Computed values

In experiments on Au (Fm-3m), a = 4.08 Å (fcc) and the density is 19.3 g/cm³ (fc cubic, 293 K). Calculations on Au with GGA-PBE yield a lattice constant a of 4.174 Å, a density of 17.99 g/cm³, a mean distance to the nearest neighbour of 2.952 Å and a mean distance from Au to its 12 nearest neighbours of 2.952 Å.